DFT results

LDA run on AsBaO₈PZr (Cm), -2.4% biaxial strain in the (001) plane finished: calculated band gap = 4.09 eV
HSE06 run on InN₄ScY₂ (Cmmm), -2.4% biaxial strain in the (001) plane finished: calculated band gap = 1.82 eV
HSE06 run on Na₂O₄SbY (P2/m) finished: calculated band gap = 2.11 eV
r²SCAN run on HP-Bi₂O₃, -0.8% biaxial strain in the (10-10) plane finished: calculated band gap = 2.09 eV; vs measured: unstrained Bi2O3 (cubic): band gap 2.9 eV (300 K, approximate)